low-density a-InGaZnO4 model with ρ = 5.24 g·cm⁻³, Zn atom (bonded to 4 O; 3.17 Å from the defect) at an O vacancy holding one H (charge -1; as H on metal; the missing O was bonded to 1 In, 1 Ga and 1 Zn; nearest metals In at 1.5 Å, Ga at 1.7 Å, Zn at 1.9 Å, Zn at 3.4 Å and Zn at 3.4 Å) / LAK on r2SCAN geometries (remark: such values missed their lab check; a learned potential made the glass; metals trap two of the electrons, and in HSE06 such forms are almost never as stable as charge +1) / quadrupole coupling C_Q of ⁶⁷Zn: -12.8 MHz